Simulation summary

TiGeSiO6 in P2 / MACE-MPA-0 (machine-learned potential) / formation energy from the elements -2.63 eV per atom
CaCdSn2O6 in R3 / GGA-PBE / formation energy from the elements -1.85 eV per atom
Hf2RuNb2N5 in #160 / GGA-PBEsol / formation energy from the elements -1.22 eV per atom
PbSnCO in P3m1 / GGA-PBE (remark: doubtful: it includes the strain energy of another functional's geometry) / formation energy from the elements 0.08 eV per atom
Sn3SiO8 in #148 / r²SCAN / formation energy from the elements -1.97 eV per atom
ZrMoSi4 in Cmme / PET-OMAD-S (machine-learned potential) / formation energy from the elements -0.51 eV per atom
LiMnGaF6 in #150 / PBE+U / formation energy from the elements -3.04 eV per atom
In3GaNAs3 in Pm / SCAN / formation energy from the elements -0.18 eV per atom
WMoSe2Te2 in #156 / DFT-LDA (remark: doubtful: it includes the strain energy of another functional's geometry) / formation energy from the elements -0.40 eV per atom
tungsten ditelluride (WTe2) in #205 / MACE-MPA-0 (machine-learned potential) (remark: doubtful: it includes the strain energy of another functional's geometry) / formation energy from the elements 0.32 eV per atom [expt.: WTe2 (Pmn21): formation enthalpy -38 kJ/mol (single crystal, 298.15 K, fluorine combustion calorimetry)]
ZrTaN2 in #164 / GGA-PBE (remark: doubtful: it includes the strain energy of another functional's geometry) / formation energy from the elements -1.22 eV per atom
CuNbO3 in #167 / MACE-MPA-0+D3(BJ) (machine-learned potential) / formation energy from the elements -1.94 eV per atom
Ga4P3As in #38 / GGA-PBE / formation energy from the elements -0.39 eV per atom
Sr2TiRuO6 in #123 / r²SCAN (remark: doubtful) / formation energy from the elements -2.75 eV per atom
PbHgTe2 in R-3m / PET-OMat-S (machine-learned potential) / formation energy from the elements -0.18 eV per atom
TiMo in R-3m / GGA-PBE (remark: doubtful: it includes the strain energy of another functional's geometry) / formation energy from the elements 0.20 eV per atom